SiH2I2 on unpassivated, bare Cu(111), coverage 1.14 per nm², reacted: split into SiH2I (on Cu) and I (on Cu), 1 I-Si bond opened by r²SCAN+rVV10 (remark: this method missed its lab check; other products may be lower) → reactive adsorption energy from the gas (negative if exothermic) -2.68 eV
C2H2 on H-precovered Ru(0001) at one monolayer, H in fcc hollows, coverage 0.99 per nm², reacted: C2H3 (with H from the surface, on Ru) by r²SCAN+rVV10 (remark: not checked against measurements; other products may be lower) → reactive adsorption energy from the gas (negative if exothermic) -1.98 eV
HCHO adsorbed on silicon (100)-(2×1) terminated with one Cl per dimer atom, coverage 0.85 per nm², reacted: its O on 1 Si, its C on 1 Si, inserted into a surface bond, and in the surface 1 Si-Si bond opened by RPBE-D3//r²SCAN+rVV10 (remark: not checked against measurements; other products may be lower) → reactive adsorption energy from the gas (negative if exothermic) -0.63 eV
atomic N adsorbed on amorphous SiO2 with 2.1 OSiMe3 and 2.1 OH per nm², coverage 0.69 per nm², reacted: CH3N (with CH3 from the surface, on Si) by HSE06-D3//r²SCAN+rVV10 (remark: not checked against measurements; one small patch, and a learned potential made the glass; the surface is metastable, as it has a lower form; other products may be lower) → reactive adsorption energy from the gas (negative if exothermic) -3.31 eV
InMe3 adsorbed on Ge(100)-(2×1), with one OH and one H on each dimer, and every OH on the same side of the row, coverage 0.78 per nm², reacted: split into InC2H6 (on O) and CH3 (on Ge), 1 In-C bond opened by rev-vdW-DF2//r²SCAN+rVV10 (remark: not checked against measurements; other products may be lower) → reactive adsorption energy from the gas (negative if exothermic) -1.40 eV
CF3COOH adsorbed on the hydroxylated monoclinic ZrO2 (-111) surface (4.5 bridging OH/nm²), coverage 0.75 per nm², reacted: split into C2O2F3 (on Zr) and H (on O), 1 O-H bond opened by r²SCAN+rVV10 (remark: not checked against measurements; other products may be lower) → reactive adsorption energy from the gas (negative if exothermic) -2.15 eV
WF6 adsorbed on hydroxylated β-Ga2O3(010), with 5.8 terminal OH and 5.8 bridging OH per nm², coverage 0.73 per nm², reacted: WOF6 (with O from the surface, on Ga) by HSE06-D3//r²SCAN+rVV10 (remark: not checked against measurements; other products may be lower) → reactive adsorption energy from the gas (negative if exothermic) -1.68 eV
SiMe2Cl2 adsorbed on Ir(111), with a quarter layer of O in fcc hollows (2×2), coverage 0.98 per nm², reacted: split into SiC2H6Cl (on Ir and O) and Cl (on Ir), 1 Si-Cl bond opened by r²SCAN+rVV10 (remark: not checked against measurements; other products may be lower) → reactive adsorption energy from the gas (negative if exothermic) -2.04 eV
chlorotrimethylsilane on the clean W(110) surface, coverage 0.88 per nm², reacted: split into SiC3H9 (on W) and Cl (on W), 1 Si-Cl bond opened by r²SCAN+rVV10 (remark: this method missed its lab check; other products may be lower) → reactive adsorption energy from the gas (negative if exothermic) -2.58 eV
H2S adsorbate on a bare β-Si3N4(0001) slab, coverage 0.67 per nm², reacted: split into SH (on Si) and H (on N), 1 S-H bond opened by RPBE-D3//r²SCAN+rVV10 (remark: not checked against measurements; the surface is metastable, as it has a lower form; other products may be lower) → reactive adsorption energy from the gas (negative if exothermic) -3.03 eV
H2S adsorbed on the bare a-Al2O3 surface (a = amorphous), coverage 0.90 per nm², reacted: split into SH (on Al) and H (on O), 1 S-H bond opened by rev-vdW-DF2//r²SCAN+rVV10 (remark: not checked against measurements; one small patch, and a learned potential made the glass; other products may be lower) → reactive adsorption energy from the gas (negative if exothermic) -1.60 eV
H2O2 adsorbed on bare θ-TaN(0001), ending in Ta, coverage 1.12 per nm², reacted: split into 2 × OH (on Ta), 1 O-O bond opened by rev-vdW-DF2 (remark: the same calculation in r2SCAN+rVV10 missed its lab check; the surface is metastable, as it has a lower form) → reactive adsorption energy from the gas (negative if exothermic) -8.29 eV
HCl adsorbed on bare amorphous HfO2, coverage 0.84 per nm², reacted: split into Cl (on Hf) and H (on O), 1 Cl-H bond opened by HSE06-D3//r²SCAN+rVV10 (remark: not checked against measurements; one small patch, and a learned potential made the glass; other products may be lower) → reactive adsorption energy from the gas (negative if exothermic) -2.79 eV
XeF2 adsorbed on the bare a-InGaZnO4 surface (a = amorphous), coverage 0.86 per nm², reacted: split into Xe (on Zn) and 2 × F (on Ga), 2 Xe-F bonds opened by rev-vdW-DF2//r²SCAN+rVV10 (remark: not checked against measurements; one small patch, and a learned potential made the glass; other products may be lower) → reactive adsorption energy from the gas (negative if exothermic) -2.37 eV
CH3COOH/MgO(100) (clean surface), coverage 0.71 per nm², reacted: split into C2H3O2 (on Mg) and H (on O), 1 O-H bond opened by ωB97M-V//r²SCAN+rVV10 (remark: other products may be lower) → reactive adsorption energy from the gas (negative if exothermic) -1.57 eV
atomic N adsorbed on hydroxylated rutile SnO2(110), with 4.7 terminal OH and 4.7 bridging OH per nm², coverage 0.78 per nm², reacted: NO (with O from the surface, on Sn) by rev-vdW-DF2//r²SCAN+rVV10 (remark: not checked against measurements; depends on the slab's thickness; other products may be lower) → reactive adsorption energy from the gas (negative if exothermic) -2.06 eV